* CHCHCHC/Ir(100): RPBE//rev-vdW-DF2 (remark: the same calculation in rev-vdW-DF2 missed its lab check) reaction energy of formation from gaseous CH₄ and gaseous H₂ 4.61 eV
* amorphous mixed oxide of indium, gallium and zinc in the atomic proportions 1:4:1, O atom (bonded to 1 In and 2 Ga; 3.75 Å from the defect) at interstitial H (charge -1; as a hydroxyl; nearest metals Ga at 2.5 Å, Zn at 2.5 Å, Ga at 2.5 Å, Ga at 2.5 Å and Ga at 2.7 Å): r²SCAN (remark: such values missed their lab check; a learned potential made the glass; metals trap two of the electrons, and in HSE06 such forms are almost never as stable as charge +1; includes a lasting rearrangement of the glass) ¹⁷O quadrupolar coupling constant C_Q 5.97 MHz, quadrupolar asymmetry parameter ηQ 0.12
* a-HfO₂ (6.7 F/nm²), surface O atom (bonded to O and 3 Hf; 3.6 Å below the adsorbate-free surface's top heavy atom; one of 2 alike) beside reacted XeF2 (split into Xe (with no bond to the surface) and 2 × F (on Hf)), coverage 0.84 × 10¹⁴ cm⁻²: PBEsol ΔSCF on r²SCAN+rVV10 geometries (remark: its lab check passed, but had no case like this; one small patch, and a learned potential made the glass; the surface is metastable, as it has a lower form; other products may be lower; less sure, as electrons probably drifted into a level that the hole pulls down) BE(O 1s) relative to E_vac of the surface prior to adsorption (single-line experimental calibration) 538.60 eV, oxygen 1s core-electron binding energy shift (ΔCEBE) from the same level in the substrate 2.82 eV
* MnCl₂(101̄4), reaction Mn* + 2 Cl* + 2 C2H6(g) → Mn vacancy + Mn(C2H5)2(g) + 2 HCl(g) at a top Mn atom (originally bonded to 5 Cl), periodic surface cell, 1.58 nm² in area: r²SCAN+rVV10 (remark: this method missed its lab check on which materials etch) overall reaction energy per removed atom 7.52 eV
* CaF₂(111), ligand transfer F* + TiCl4 → Cl* + TiFCl3, which hands Cl to a top Ca atom (originally bonded to 7 F), periodic surface cell, 1.52 nm² in area: r²SCAN+rVV10 Bader charge of the reacting F at the TS -0.73 e, Bader charge of the reacting Ti at the TS 2.20 e, Bader charge of the reacting Cl at the TS -0.65 e
* bare rutile SnO₂(110), ordered monolayer of the thiol C11H25NS (R-SH → RS* + H*, R = 11-aminoundecyl, H* on a surface anion), 2.33 × 10¹⁴ molecules/cm², 1 per cell: BEEF-vdW on rev-vdW-DF2 geometries (remark: this kind of calculation missed its lab check; sensitive to the slab's thickness; such changes were mostly too negative) change in work function after coating, taken as the vacuum-level step with band bending neglected -1.74 eV
* tetragonal (P42/nmc) Hf₀.₅Zr₀.₅O₂ co-doped with La on 3.12% and Gd on 3.12% of the cation sites, with compensating vacancies on 1.56% of the O sites, fully relaxed Hf₁₅Zr₁₅LaGdO₆₃ supercell, one special quasi-random structure: r²SCAN+rVV10 (remark: the tetragonal cell is distorted, and is tetragonal only on average) average length of bonds to Gd 2.343 Å
* free-standing HfO₂ slab (parent phase: polar orthorhombic Pca21, orientation: (010), cation layers: 6), polar axis c, 2×1 cell, bare, 2 Y for Hf and 1 O vacancy per 53 Å² cell, dopants in the middle layers: r²SCAN+rVV10 (remark: not checked against measurements; includes the doped film's leaving its phase) E_sol vs. Y₂O₃ (bixbyite, consumed) and HfO₂ (monoclinic, released) -0.465 eV per Y
* amorphous InGaZnO4 of low density (4.75 g/cm³), Zn atom (neighbours O at 1.93, 1.96, 2.08 and 2.14 Å; nearest metal In at 3.08 Å; 1.91 Å from the defect) at an O vacancy (charge +2; the missing O was bonded to 1 In, 1 Ga and 2 Zn; nearest metals Zn at 1.9 Å, Ga at 2.2 Å, In at 2.6 Å, Zn at 2.7 Å and Zn at 3.0 Å): LAK ΔSCF on r²SCAN geometries (remark: not checked against measurements; a learned potential made the glass; includes a lasting rearrangement of the glass; without the cell's charged background, about 0.2 eV higher per unit of positive charge) zinc 2p core-level binding energy minus its mean value in the film without defects 0.08 eV
* α-cristobalite SiO2(101) with 4.9 single silanols per nm², band of the O-H stretch of hydrogen-bonded OH bonded to Si (the lower in wavenumber of 2 such; one mode per cell) at the reacting site after the step Ru(chd)(CO)3 → Ru(chd)(CO)2* + CO (chd = 1,3-cyclohexadiene), 1.6 nm² cell: rev-vdW-DF2 (remark: such values missed their lab check in r2SCAN+rVV10; the product may have lower forms) harmonic vibrational frequency 3541 cm^-1
* (0001) face of SiC (4H polytype) bearing one OH per uppermost Si atom, Zr atom (bonded to 4 N, and to O of the surface) of intact adsorbed Zr(NMe2)4, coverage 1.02 × 10¹⁴ cm⁻²: r²SCAN ΔSCF on r²SCAN+rVV10 geometries (remark: not checked against measurements; an idealized termination; at best metastable, as a reacted form is lower; less sure for a transition metal in a compound) core-level Zr 3d5/2 binding-energy shift relative to Zr bonded to 4 N in gaseous Zr(NMe2)4 0.13 eV, initial-state part of the Zr 3d5/2 shift (relative to Zr bonded to 4 N in gaseous Zr(NMe2)4) 1.11 eV, final-state (screening) part of the Zr 3d5/2 shift (relative to Zr bonded to 4 N in gaseous Zr(NMe2)4) -0.98 eV
* bare (111)-oriented copper surface, N atom (in a molecule with no bond to the surface; bonded to 3 C) of intact adsorbed NEt3, coverage 1.14 × 10¹⁴ cm⁻²: PBEsol ΔSCF on r²SCAN+rVV10 geometries (remark: not checked against measurements; a charge-transfer final state, so the main line may lie higher) core-level N 1s binding-energy shift (relative to N bonded to 3 C in gaseous NEt3, after adding the adsorbate-free surface's work function) -0.42 eV
* O_i point defect near the interface of a-HfO₂ on a-SiO₂, 6.0 Å inside a-HfO₂ from interface 1, coordinated by 2 O (q = +2) or 3 Hf (q = -2), EF = EV of a-HfO₂, O₂ molecule reference: HISS (remark: one site in one model; includes a wider rearrangement of the stack; the defect moves or rebonds away from this site; not converged with the cell's size; its depth differs with its charge; not checked against measurements) E_f (q = -1) 3.11 eV, E_f (q = -2) 4.85 eV
* HCHO* → CH₂* + O* on Mo(110) precovered with 4.5 N(CH₃)₂/nm², slab area 1.12 × 10⁻¹⁴ cm² per cell: harmonic transition-state theory on RPBE//rev-vdW-DF2 (remark: the layer rearranges into a higher form than its reference, and a lower one may exist; any barrier to entering the layer is left out) log10(reaction probability per collision from the gas) at 300 °C, site blocking by the layer ignored -4.5
* alpha-quartz GeO₂, Ge-site Mn: HSE06 (remark: this method missed its lab check on levels) zero-phonon line for hole capture in charge state -1 3.46 eV, Franck-Condon shift dFC for capture of a hole by a center of charge -1 1.20 eV, average vibrational quantum for hole capture by a center of charge -1 83 meV, lower bound on the Huang–Rhys factor S for hole capture in charge state -1 14.5, classical barrier for nonradiative hole capture in charge state -1 1.06 eV, emission peak energy for radiative hole capture in charge state -1 2.26 eV
* WSe₂, primary W recoil, 2H stacking, CN = 6 (Se), 150-atom cell, 0 K, cell parameters from r2SCAN+rVV10, launched in the [1 -0.71 -0.29 -0.73] direction, 24° off the nearest bond, miss distance 1.0 Å from the Se atom 2.3 Å in front, one MD trajectory, 27.1 eV PKA: r²SCAN molecular dynamics ΔE_pot at 9.45 fs (relative to the pristine crystal) 3.22 eV, ΔE_pot at 14.04 fs (relative to the pristine crystal) 6.72 eV, ΔE_pot at 19.18 fs (relative to the pristine crystal) 9.90 eV, ΔE_pot at 27.89 fs (relative to the pristine crystal) 8.93 eV, ΔE_pot at 43.15 fs (relative to the pristine crystal) 9.81 eV, ΔE_pot at 63.25 fs (relative to the pristine crystal) 14.15 eV